At the DFT (PBEsol) level, Mn3Si in Fm-3m (+1% biaxial strain in the (001) plane, other dimensions held) (remark: doubtful) shows an average nearest-neighbor distance of 2.426 Å, a shortest bond length from Mn to its first coordination sphere of 2.426 Å and a first-shell Mn bond distance (max.) of 2.426 Å.

At the r2SCAN meta-GGA level, indium(III) antimonide in No. 63 ((100) plane strained biaxially by +2%, remaining dimensions unchanged) shows an average nearest-neighbor distance of 2.981 Å, a shortest bond length from In to its first coordination sphere of 3.037 Å and a first-shell In bond distance (max.) of 4.063 Å.

According to HSE06 hybrid DFT, Rb₂SnH₅F in No. 107 (uniaxial strain ∥ [100]: +2.25%, transverse dimensions constant) has an average nearest-neighbor distance of 2.129 Å, a shortest bond length from F to its first coordination sphere of 2.175 Å and a first-shell F bond distance (max.) of 2.175 Å.

According to r2SCAN+rVV10, K₂HfBr₅I in No. 107 (using the Tl₂HfBr₅I cell parameters) has an average nearest-neighbor distance of 2.861 Å and an average nearest-neighbor distance at the 14-coordinate K site of 3.870 Å.

At the DFT (PBEsol) level, Pt₄Ni₅ in No. 139 ((001) plane strained biaxially by +1.6%, remaining dimensions unchanged) shows an average nearest-neighbor distance of 2.559 Å, a shortest bond length from Pt to its first coordination sphere of 2.540 Å and a first-shell Pt bond distance (max.) of 2.850 Å.

According to r2SCAN meta-GGA, ScHfAu4Si2 in Amm2 (on the lattice of ScHfPt4Si2) has an average nearest-neighbor distance of 2.555 Å and an average nearest-neighbor distance at the 3-coordinate Au site of 2.498 Å.

According to HSE06 hybrid DFT, In₂Al₅P₆As in No. 160 ((11-20) plane strained biaxially by +1.5%, remaining dimensions unchanged) has an average nearest-neighbor distance of 2.416 Å, a shortest bond length from As to its first coordination sphere of 2.460 Å and a first-shell As bond distance (max.) of 2.662 Å.

According to HSE06 hybrid DFT, Ag₃LaGa₂O₆ in No. 12 (uniaxial strain ∥ [100]: +2%, transverse dimensions constant) has an average nearest-neighbor distance of 2.075 Å, a shortest bond length from Ag to its first coordination sphere of 2.079 Å and a first-shell Ag bond distance (max.) of 2.091 Å.